Calculated properties

Crystal	Symmetry	Case	Theory	Result
ZnBe<sub>2</sub>Te<sub>3</sub>	No. 9	-	HISS+SOC	computed E<sub>g</sub>^dir 3.226 eV
Ag<sub>3</sub>PS<sub>3</sub>	No. 161	-	DFT (r2SCAN)	ρ<sub>calc</sub> 5.056 g/cc; mean distance to the closest neighbouring atom 2.267 Å; unit-cell parameter a 10.45 Å; cell length c 9.395 Å; mean bond length at the P site for 3-fold coordination 2.143 Å
NbNi2	P63/mmc	-	SevenNet-0 (machine-learned potential)	volume 13.0 Å³ per atom
AlLuMgO<sub>4</sub> (11-20) surface	No. 160	thickness t = 5.0 Å	hybrid DFT (HSE06)	valence band maximum below the vacuum level 6.20 eV